Within rev-vdW-DF2, SrGe2I6 [C2/m] (+2% biaxial strain in the (001) plane, other dimensions held) is found to have a strain energy of 3.015 meV atom⁻¹ and an average in-plane normal stress (+ tensile, − compressive) of 0.612 GPa. Within PET-OMat-S (machine-learned potential), ordered Hf0.5Ti0.5Au [#12] (+3.6% uniaxial strain along [100]) is found to have a strain energy of 8.920 meV atom⁻¹ and an axial stress under uniaxial loading (tensile positive) of 4.333 GPa. PtAgCuAl [Pmmm] (+1.5% shear strain between [010] and [100]) was studied in PET-OMat-S (machine-learned potential), where its strain energy equals 0.880 meV atom⁻¹ and its shear stress τ equals 1.255 GPa. Ti [#166] (+1.6% uniaxial strain along [1-100], other dimensions held) was studied in MEAM (force field), where its strain energy equals 2.353 meV atom⁻¹ and its axial stress under uniaxial loading (tensile positive) equals 2.633 GPa. FeCoPd6 [#123] (-2.25% biaxial strain in the (001) plane, other dimensions held) was studied in DFT-PBEsol, where its strain energy equals 20.39 meV atom⁻¹ and its average in-plane normal stress (+ tensile, − compressive) equals -11.15 GPa. Within DFT-PBEsol, SrGa2 [#191] (+3% uniaxial strain along [1-100]) (remark: doubtful) is found to have a strain energy of 7.616 meV atom⁻¹. Within DFT-PBEsol, RuIn3 [#136] (-2.4% uniaxial strain along [100]) is found to have a strain energy of 4.953 meV atom⁻¹ and an axial stress under uniaxial loading (tensile positive) of -2.929 GPa. Within PET-OMat-S (machine-learned potential), NiAgCu12Ge2 [#44] (-3.6% biaxial strain in the (001) plane, other dimensions held) is found to have a strain energy of 32.90 meV atom⁻¹ and an average in-plane normal stress (+ tensile, − compressive) of -12.85 GPa.